Computed values

Q: What does r²SCAN+SOC give for a platinum-for-silver substitution (site 1 of 3) in Sc6IrAg5 (Immm) (1 in 10)?
A: The density of states N(E) averaged over approximately E_F ± 0.4 eV is 0.681 states/eV per atom.

Q: What does HSE06+D3(BJ) give for a neutral platinum vacancy (site 1 of 5) in ordered PtSe1.4Te0.6 (P3m1) (45-atom cell)?
A: The density of states N(E) averaged over approximately E_F ± 0.4 eV is 0.203 states/eV per atom.

Task: estimate the r²SCAN+SOC result for ZrTa2Ir2Ga2 (R-3m).
Answer: density of states N(E) averaged over approximately E_F ± 0.4 eV 0.320 states/eV per atom

Q: What does PBEsol give for a neutral oxygen vacancy (next to 1 Fe, 4 Mg and 1 V) in Mg6VFeO8 (P4/mmm) (32-atom cell)?
A: The density of states N(E) averaged over approximately E_F ± 0.4 eV is 0.299 states/eV per atom, the spin polarization near the Fermi level is -8.83 %, the net spin magnetization integrated over the cell is 12.56 μ_B and the maximum local spin moment is 3.232 μ_B.

Q: What does r2SCAN give for Ca2ScRh7P3 (I-4m2)?
A: The density of states N(E) averaged over approximately E_F ± 0.4 eV is 0.566 states/eV per atom.

Q: What does r²SCAN+D3(BJ) give for a zinc-for-magnesium substitution (next to 3 Mg, 1 Pd and 3 Rh) in Mg6Rh2Pd (P-3m1) (1 in 24)?
A: The density of states N(E) averaged over approximately E_F ± 0.4 eV is 0.305 states/eV per atom.

Task: estimate the r²SCAN+SOC result for Sr2In2Al (C2/m).
Answer: density of states N(E) averaged over approximately E_F ± 0.4 eV 0.446 states/eV per atom

Q: What does GFN1-xTB (tight binding) give for a neutral O vacancy (3-fold site) in MgTi4O8 (I-4m2) (26-atom cell)?
A: The density of states N(E) averaged over approximately E_F ± 0.4 eV is 0.941 states/eV per atom.

Task: estimate the r2SCAN result for a neutral Ru-on-Ti antisite (site 3 of 3) in Ti3Ta2NbRu6 (I4mm) (24-atom cell).
Answer: density of states N(E) averaged over approximately E_F ± 0.4 eV 0.585 states/eV per atom

Q: What does r2SCAN give for a neutral niobium vacancy (site 5 of 5) in Nb11Mo (C2/m) (36-atom cell)?
A: The density of states N(E) averaged over approximately E_F ± 0.4 eV is 1.227 states/eV per atom.

Q: What does rev-vdW-DF2 give for a platinum-for-copper substitution in Ag5Cu (P-3m1) (1 in 4)?
A: The density of states N(E) averaged over approximately E_F ± 0.4 eV is 0.272 states/eV per atom.

Q: What does AM05 give for Co35Sb (P-6m2)?
A: The density of states N(E) averaged over approximately E_F ± 0.4 eV is 1.005 states/eV per atom, the spin polarization near the Fermi level is -52.79 % and the maximum local spin moment is 1.648 μ_B.

Task: estimate the r²SCAN+SOC result for a lanthanum-for-barium substitution in Ba2AuSb (P4/mmm) (1 in 16).
Answer: density of states N(E) averaged over approximately E_F ± 0.4 eV 0.338 states/eV per atom

Task: estimate the HSE06 result for a neutral Fe-on-Al antisite (site 3 of 3) in FeIr4Al3 (P4/mmm) (32-atom cell).
Answer: density of states N(E) averaged over approximately E_F ± 0.4 eV 0.369 states/eV per atom, spin polarization near the Fermi level -23.64 %, net spin magnetization integrated over the cell 24.95 μ_B and maximum local spin moment 3.727 μ_B

Q: What does r2SCAN give for ordered Sr0.5Ca0.5AgF4 (I422)?
A: The density of states N(E) averaged over approximately E_F ± 0.4 eV is 0.448 states/eV per atom and the energy relative to the composition-weighted average of CaAgF4 and SrAgF4 in their I4/mcm forms is 2.845 meV per atom.

Task: estimate the HSE06 result for a calcium-for-strontium substitution (site 2 of 2) in Sr3TaAl2O9 (P-3m1) (1 in 9).
Answer: density of states N(E) averaged over approximately E_F ± 0.4 eV 0.290 states/eV per atom

Q: What does HSE06 give for a germanium-for-silicon substitution in Zr3C2Si (P6_3/mmc) (1 in 8)?
A: The density of states N(E) averaged over approximately E_F ± 0.4 eV is 0.242 states/eV per atom.

Q: What does HSE06 give for a neutral Mg vacancy in Sr2Mg2SiGe (P4mm) (24-atom cell)?
A: The density of states N(E) averaged over approximately E_F ± 0.4 eV is 0.276 states/eV per atom.

Task: estimate the HSE06 result for SrAg4Zn (P-6m2).
Answer: density of states N(E) averaged over approximately E_F ± 0.4 eV 0.353 states/eV per atom

Q: What does HISS give for Pd6Al5 (Immm)?
A: The density of states N(E) averaged over approximately E_F ± 0.4 eV is 0.267 states/eV per atom.

Task: estimate the r²SCAN+rVV10 result for Ni5AgIn9 (P31m).
Answer: density of states N(E) averaged over approximately E_F ± 0.4 eV 0.287 states/eV per atom

Q: What does MVS give for a neutral Ni vacancy (site 4 of 4) in La3Ni8Sn (Cm) (36-atom cell)?
A: The density of states N(E) averaged over approximately E_F ± 0.4 eV is 0.726 states/eV per atom.

Q: What does r²SCAN+SOC give for Hf substituting for Sc in ScZrTe (P4/nmm) (1 in 8)?
A: The density of states N(E) averaged over approximately E_F ± 0.4 eV is 0.643 states/eV per atom.

Q: What does OFR2 give for a neutral lanthanum vacancy (next to 2 Au and 5 Pt) in La4Pt3Au (Pmm2) (32-atom cell)?
A: The density of states N(E) averaged over approximately E_F ± 0.4 eV is 0.768 states/eV per atom.